Computed values

We ran harmonic transition-state theory on RPBE//rev-vdW-DF2 on the reaction dmbd* + O* → CH3C(CH2)C(CH2)CH2* + OH* on Ru(10-15) (dmbd: 2,3-dimethylbutadiene) and found that its log₁₀(k_1/s⁻¹), forward step, per site with θ = 1 for each adsorbed reactant, T = 200 °C is -8.7, its log₁₀(k_1/s⁻¹), forward step, per site with θ = 1 for each adsorbed reactant, T = 300 °C is -5.0, its log₁₀(k_1/s⁻¹), forward step, per site with θ = 1 for each adsorbed reactant, T = 400 °C is -2.4 and its log₁₀(k_−1/s⁻¹), reverse step, per site with θ = 1 for each reacting adsorbate, T = 300 °C is -2.0.

We ran r2SCAN on Be_Ta in a-TaN (mean over sites) (remark: not checked against measurements; a learned potential made the glass) and found that its ΔE_sub, reference: bulk Be, bulk Ta is 0.69 eV.

We ran HSE06+rVV10 on r2SCAN+rVV10 geometries on single Rh atom on S-deficient freestanding monolayer 1T-SnS2, one S atom removed from the top surface (remark: the same calculation in r2SCAN+rVV10 missed its lab check) and found that its −ΔE_ads at the most stable site, relative to the free atom is 5.74 eV, its E_TS (through-sheet penetration, free atom = 0) is -3.51 eV, its energy at the global minimum site vs. adatom on the pristine sheet is -1.54 eV and its energy at the through-sheet saddle point with respect to an adatom on the defect-free sheet is 0.68 eV.

We ran optB88-vdW//rev-vdW-DF2 on SiCl4 on Si-terminated MnP-type RhSi(011), axes b < a < c (remark: the same calculation in rev-vdW-DF2 missed its lab check on binding energies) and found that its free energy of adsorption with harmonic vibrational contributions at 200 °C and 10 Pa is 0.62 eV, its free energy of adsorption with harmonic vibrational contributions at 300 °C and 10 Pa is 0.85 eV and its free energy of adsorption with harmonic vibrational contributions at 400 °C and 10 Pa is 1.07 eV.

We ran PBEsol on strontium-doped monoclinic HfO2 (P21/c) with a dopant cation fraction of 6.25%, compensating oxygen vacancies at a site fraction of 3.12% and the dopants filling neighboring cation planes one by one along the polar phase's c direction (stress-free, Hf30Sr2O62 cell) and found that its ε_r^S (static, mean) is 18.0, its lowest principal static dielectric constant at constant strain is 15.5, its middle eigenvalue of the static dielectric tensor at fixed strain is 18.4 and its highest principal component of the static clamped-strain permittivity is 20.1.

When the reaction Rh(CH2CHCH2)(CO)2(g) + 1/4 N2H4(g) → Rh(s) + CH3CHCH2(g) + 2 CO(g) + 1/4 N2(g) is calculated with optB88-vdW//rev-vdW-DF2 (remark: this method missed its lab check, putting depositions too far uphill), the reaction energy without zero-point or thermal corrections is 0.54 eV, the ΔG at 200 °C with each gas at 1 bar is -0.95 eV, the ΔG at 300 °C with each gas at 1 bar is -1.23 eV and the ΔG at 400 °C with each gas at 1 bar is -1.50 eV.

We ran r2SCAN on a Zn atom (bonded to 4 O and 1 H; to 4 O without the defect; 2.18 Å from the defect) at an O vacancy holding one H (charge -1; as H on metal; the missing O was bonded to 1 In, 1 Ga and 2 Zn; nearest metals Ga at 1.2 Å, Ga at 1.7 Å, Ga at 2.8 Å, Zn at 3.0 Å and In at 3.3 Å) in melt-quenched amorphous InGaZnO4 (quench rate 3 K/ps) (remark: not checked against measurements; a learned potential made the glass; it may ionize in a larger cell; metals trap two of the electrons, and in HSE06 such forms are almost never as stable as charge +1; without the cell's charged background, about 0.2 eV higher per unit of positive charge; with the core hole its sign may differ) and found that its Zn 1s binding energy shift without final-state effects, relative to the Zn average in the defect-free film is 0.28 eV and its Zn 1s BE shift (initial state only, same atom, defective minus pristine) is -0.02 eV.

When gaseous ReOF2 (name: difluorooxorhenium) is calculated with ωB97X-D3(BJ), the harmonic frequency ω_1 (of 6 modes, lowest first) is 170 1/cm, the harmonic frequency ω_2 (of 6 modes, lowest first) is 199 1/cm, the harmonic frequency ω_3 (of 6 modes, lowest first) is 207 1/cm, the harmonic frequency ω_4 (of 6 modes, lowest first) is 696 1/cm, the harmonic frequency ω_5 (of 6 modes, lowest first) is 704 1/cm and the harmonic frequency ω_6 (of 6 modes, lowest first) is 1141 1/cm.